DFT results

BaZrWN$_{4}$(100) surface in P2$_{1}$/m, 10.9 Å film
functional: GGA-PBEsol
E$_{vac}$ − E$_{VBM}$: 4.72 eV